DFT results

gas-phase reaction Ti(nBu)Cl3 → TiHCl3 + C4H8, C4H8: 1-butene
functional: ωB97M-V//PBE0-D3(BJ)
remark: not checked against measurements
298 K reaction enthalpy: 137.1 kJ mol⁻¹
Δ_rG (298 K, 1 bar): 88 kJ mol⁻¹
Δ_rG (500 K, 1 bar): 52 kJ mol⁻¹
Δ_rG (700 K, 1 bar): 16 kJ mol⁻¹

amorphous HfO₂ with 6.7 OH per 100 Å² of surface, reaction O-[C3H9Si]* + Hf(NMe2)4 → O-Hf(NMe2)3* + [C3H9Si]NMe2 (Hf(NMe2)4 = tetrakis(dimethylamido)hafnium) at a full inhibitor layer of hexamethyldisilazane (bound by SiMe3(NHSiMe3) + H* → SiC3H9* + SiC3H11N; 2.5 per nm²), less one molecule per cell,, 1.19 nm² supercell, gas pressure 10 Pa
functional: transition-state theory on HSE06-D3(BJ)//r²SCAN+rVV10
remark: not checked against measurements; from a constrained structure, not a true saddle; one patch of a glass that a learned potential made; other bonds change too; with estimated vibrations
common logarithm of the forward reaction rate coefficient (per second, from the adsorbed state) at 250 °C: -3.4

clean β-Ga₂O₃(010) surface, surface Ga atom (bonded to 3 O, and to Cl of the adsorbate; 0.1 Å above the adsorbate-free surface's top heavy atom) beside the adsorbed product of the step MoO2Cl2 → MoO2Cl* + Cl*, surface coverage 0.73 nm⁻²
functional: PBEsol ΔSCF on r²SCAN+rVV10 geometries
remark: its lab check passed, but had no case like this; the surface is metastable, as it has a lower form; its calibration, in a metal, may not carry over; the product may have lower forms
Ga 2p3/2 XPS binding energy referred to the vacuum level of the surface before adsorption and calibrated to a single measured peak: 1123.01 eV

W(110) (clean surface), reaction C4H12NSi* + H2 → C4H13NSi + H* at a full inhibitor layer of bis(dimethylamino)dimethylsilane (bound by SiMe2(NMe2)2 → SiC4H12N* + C2H6N*; 1.3 per nm²), A = 1.48 nm² per cell
functional: r²SCAN+rVV10
remark: this method missed its lab check on layers' densities and losses
reaction energy to the fully separated products, referenced to the separated reactants: 1.51 eV

amorphous In-Ga-Zn oxide (In:Ga:Zn = 1:2:1), Ga atom (bonded to 4 O; 3.52 Å from the defect) at an O vacancy holding one H (charge +1; as H on metal; the missing O was bonded to 1 In, 1 Ga and 1 Zn; nearest metals Ga at 1.7 Å, Zn at 1.9 Å, In at 2.9 Å, Zn at 3.5 Å and Ga at 3.5 Å)
functional: r²SCAN
remark: not checked against measurements; a learned potential made the glass; includes a lasting rearrangement of the glass; without the cell's charged background, about 0.2 eV higher per unit of positive charge; with the core hole its sign may differ
initial-state chemical shift of the Ga 1s binding energy from its mean in the defect-free film: -0.13 eV
initial-state Ga 1s core-level shift (CLS) from the same atom's binding energy in the pristine structure: -0.23 eV

zinc-blende GeSi, Zr-for-Si substitution, ordered approximant, charge state 0, Zr in its relaxed off-site position
functional: r²SCAN
minimum principal value of the onsite force-constant tensor Φ_ii of the zirconium atom: 4.3 eV/Å²
intermediate principal value of the onsite force-constant tensor Φ_ii of the zirconium atom: 16.4 eV/Å²
maximum principal value of the onsite force-constant tensor Φ_ii of the zirconium atom: 16.4 eV/Å²

amorphous Ga-Zn oxide (Ga:Zn = 1:5), Zn atom (neighbours O at 1.90, 1.93 and 2.00 Å; nearest metal Zn at 2.62 Å; 1.88 Å from the defect) at an O vacancy holding one H (charge 0; as H on metal; the missing O was bonded to 4 Zn; nearest metals Zn at 1.9 Å, Zn at 1.9 Å, Zn at 1.9 Å, Zn at 2.7 Å and Zn at 2.9 Å)
functional: LAK on r²SCAN geometries
remark: a learned potential made the glass; it may ionize in a larger cell; this form is never the stable one in HSE06
s-orbital spin population in the atom's PAW sphere: 0.051 electrons
spin-up minus spin-down p occupancy of the atom's PAW sphere: 0.054 electrons
d-orbital spin population in the atom's PAW sphere: 0.012 electrons

a single Si adatom on Cu(111)
functional: GGA-PBEsol
remark: not checked against measurements
energy change on adsorbing an isolated atom on the surface (negative if bound): -4.309 eV

gaseous PH(CF3), name: hydrido(trifluoromethyl)phosphorus
functional: ωB97M-V without VV10//ωB97X-D3(BJ)
permanent dipole moment (PDM): 1.77 D

a-SiO₂ functionalized with OH at 4.1 groups/nm², Cl atom (bonded to B; accepting an H bond from O; one of 3 alike) of intact adsorbed BCl3, surface coverage 0.69 nm⁻²
functional: PBEsol ΔSCF on r²SCAN+rVV10 geometries
remark: not checked against measurements; one small patch, and a learned potential made the glass; the surface is metastable, as it has a lower form
Cl 2p3/2 binding energy shift relative to Cl bonded to B in gas-phase BCl₃: -1.71 eV

Si₃H₈ → Si₂H₅ + SiH₃ (gas phase)
functional: r²SCAN-D4//ωB97X-D3(BJ)
remark: not checked against measurements
bond dissociation energy at 0 K: 2.96 eV

nickel (Ni), Ru-vacancy complex, ground-state configuration along the migration path
functional: RPBE
remark: a rival form or path lies close; this method missed its lab check
relaxation volume ΔV_rel: -0.1 Å^3